{"formula": "BaSrHf2O6", "sg": "P4/mmm", "case": "at 6 GPa", "xc": "r2SCAN meta-GGA", "remark": "doubtful", "harmonic mean of the directional hole effective masses [m₀]": 1.231}
{"formula": "cubic CsGeCl₃", "sg": "Pm3̄m", "case": "keeping the CsGeBr₃ lattice", "xc": "TASK", "harmonic mean of the directional hole effective masses [m₀]": 0.189}
{"formula": "orthorhombic ordered Cs₁.₅K₁.₅OBr", "sg": "Fmmm", "xc": "DFT (PBE)", "harmonic mean of the directional hole effective masses [m₀]": 0.891}
{"formula": "tetragonal K₃BrI₂", "sg": "P4/mmm", "xc": "DFT (PBEsol)", "harmonic mean of the directional hole effective masses [m₀]": 0.814, "Voigt–Reuss–Hill shear modulus [GPa]": 6.89, "isotropic Young's modulus in the Voigt–Reuss–Hill (VRH) scheme [GPa]": 18.05, "stiffness matrix element C11 [GPa]": 38.47, "stiffness matrix element C12 [GPa]": 4.25}